Computed values

We ran LDA on WHfS2Te2 (No. 164) (external pressure of 4.5 GPa) and found that its electronic DOS in a window of about ±0.4 eV centered on the Fermi energy is 0.425 states/eV per atom. We ran MS1 on AuZn5 (No. 11) and found that its electronic DOS in a window of about ±0.4 eV centered on the Fermi energy is 0.254 states/eV per atom. When Co2AlSi (No. 225) (ferromagnetic order) is calculated with rVV10, the electronic DOS in a window of about ±0.4 eV centered on the Fermi energy is 0.416 states/eV per atom, the spin polarization near E_F is 28.47 %, the polycrystalline shear modulus in the Voigt-Reuss-Hill approximation is 101.8 GPa, the VRH-averaged elastic modulus E is 261.3 GPa, the second-order elastic constant C11 is 303.6 GPa and the second-order elastic constant C12 is 149.3 GPa. We ran HSE12s on CuAuLi8 (I41/a) (+0.5% biaxial strain in the (001) plane) and found that its electronic DOS in a window of about ±0.4 eV centered on the Fermi energy is 0.337 states/eV per atom.